Computed values

compound, space group, case, theory, remark, result, lab value
AgCuO4, "Imma, #74", -, PBEsol, -, density of states within about 0.4 eV of the Fermi level 0.667 states/eV per atom, -
HfZrBr7Cl, "P1, #1", -, LDA, doubtful: it includes the strain energy of another functional's geometry, energy of mixing from HfZrCl8 and HfZrBr8 in the P2 structure 0.542 meV/atom, -
MgZn2Se3 (010) surface, "Imm2, #44", 12.2 Å film, TPSS, -, electron affinity 3.87 eV, -
Ti6VW3Si6, "P312, #149", -, PET-MAD-S 1.6 (machine-learned potential), -, shear modulus (Hill average) 104.3 GPa; Young's modulus (Hill average) 260.7 GPa; highest zone-centre vibration of the computed cell 445.7 cm⁻¹; energy of mixing from Ti3V2Si3 and Ti3W2Si3 in the P63/mcm structure -6.393 meV/atom; Poisson's ratio (Hill average) 0.250; longitudinal speed of sound in a polycrystal 6.509 km/s, -
ZrTiO4 (zirconium titanate), "I-4m2, #119", "(100) face, 7.8 Å film", HSE06, -, electron affinity 3.16 eV, -
HfSeTe, "P3m1, #156", "isolated sheet, 3 layers", rev-vdW-DF2, -, density of states within about 0.2 eV of the Fermi level 0.147 states/eV per atom, -
Cd3SSeTe, "P3m1, #156", -, PBE, doubtful: it includes the strain energy of another functional's geometry, energy of formation -0.52 eV per atom, -
rock-salt barium sulfide (110) surface, -, 13.3 Å film, LDA, -, surface energy 0.79 J/m², -
Cd2Hg2SeTe3 (11-20) surface, "R3m, #160", 11.6 Å film, PBE, -, ionization potential 5.17 eV, -
AlIn2Se2S, -, sheet, SCAN, doubtful, ionization potential 6.20 eV, -
ZrCuSi2, P4/nmm, "(100) surface, 3.7 Å film", PBEsol, doubtful, density of states within about 0.2 eV of the Fermi level 0.663 states/eV per atom, -
AuCu3-type YIn3, -, "neutral v_In, 32-atom cell", PBEsol, -, mean outward shift of the defect site's first shell of neighbours -0.050 Å; largest shift of a host atom 0.096 Å, -
MoSeTe, "P-6m2, #187", "neutral Mo_Se, 24-atom cell", rev-vdW-DF2, doubtful, net spin moment of the cell 1.997 μB, -
RuNiSi4, "C2/m, #12", -, PET-OMat-S (machine-learned potential), -, energy of formation -0.38 eV per atom, -
TiNbAl6, "C2/m, #12", -, r²SCAN+rVV10, -, density of states within about 0.4 eV of the Fermi level 0.301 states/eV per atom, -
rhombohedral molybdenum disulphide, -, "isolated sheet, 5 layers", PBE+D3(BJ), -, cleavage energy 0.55 J/m², -
In2Ga3P5 (11-20) surface, "R3m, #160", 7.9 Å film, rSCAN, -, ionization potential 5.61 eV, -
YN (yttrium nitride), "Fm-3m, #225", "(001) face, 14.5 Å film", PBE, doubtful: it includes the strain energy of another functional's geometry, surface energy 0.91 J/m², -
ZrTiSi2 (010) surface, "Pmn21, #31", 6.7 Å film, PBEsol, -, density of states within about 0.2 eV of the Fermi level 0.557 states/eV per atom, -
SnGeSeTe (11-20) surface, "R3m, #160", 4.2 Å film, HSE06, -, theoretical band gap 1.58 eV, -
Pd2InAs, Pmn21, "(100) surface, 7.1 Å film", WC, -, density of states within about 0.2 eV of the Fermi level 0.439 states/eV per atom, -
Sr4Se3S, "Pm-3m, #221", -, PBE, -, bulk modulus 43 GPa, -
fluorite-type cobalt disilicide (111) surface, "Fm-3m, #225", 6.2 Å film, PBEsol, -, surface energy 1.67 J/m², -
periclase (magnesium oxide), -, "(110) face, 7.5 Å film", PBE+D3, -, electron affinity 2.73 eV, MgO (Fm-3m): electron affinity = 1 eV